Computed values

TiV2CN2 (space group I4/mmm) by DFT-HSE06 → density of states within about 0.4 eV of the Fermi level 0.440 states/eV per atom
HgZn6Se7 (space group R3m, no. 160) by DFT-HSE06 → theoretical band gap 1.3 eV
calcium astatide (CaAt2) (space group P-3m1, no. 164), +1% isotropic strain within the (0001) plane by LDA (VWN) → hole mass (harmonic mean over directions) 0.562 m_e
Pb3SnS4 (space group C2/c, no. 15) by mBJ → theoretical smallest direct gap 0.793 eV
YScO3 (space group Pmn21) by r2SCANh → theoretical smallest direct gap 3.634 eV
Mn2FeCo4Ni5 (space group Pmm2) by MACE-MPA-0 (machine-learned potential) (remark: without LO-TO splitting) → highest zone-center phonon 257 cm⁻¹
ZrTi2VC4 (space group C2/m, no. 12) by DFT-r2SCAN → density of states within about 0.2 eV of the Fermi level 0.268 states/eV per atom
NaSrSb (space group P6_3/mmc, no. 194), uniaxial strain ∥ [1-100]: +1% by SCAN+rVV10 → energy relative to the unstrained cell 0.166 meV/atom, uniaxial stress, positive in tension 0.183 GPa